Calculated properties

hydroxylated monoclinic HfO$_2$($\bar{1}$11) surface (2.3 terminal OH/nm², 2.3 bridging OH/nm²), surface O atom (bonded to 3 Hf, and to Ti of the adsorbate; 1.3 Å below the adsorbate-free surface's top heavy atom) beside the adsorbed product of the step O-Ti(OiPr)3* + H2O → O-Ti(OH)(OiPr)2* + iPrOH (earlier: Ti(OiPr)4 binds at O-H and loses OiPr as iPrOH), surface coverage 0.76 nm⁻² by PBEsol ΔSCF on r2SCAN+rVV10 geometries (remark: its lab check passed, but had no case like this; the product may have lower forms) → E$_B$(O 1s) (adsorbate-free surface E$_{vac}$ = 0, calibrated to one experimental line) 535.25 eV, O 1s binding energy shift relative to the substrate peak -0.10 eV